formula	system	method	remark	energy change on going from the flat-lying to the heaped or upright form [eV]
rhenium cluster (n = 5) on a bare monoclinic-phase HfO2(-111) substrate	adsorbed without reacting with the surface	r2SCAN+rVV10	this method missed its lab check; the flat form isn't level	-1.73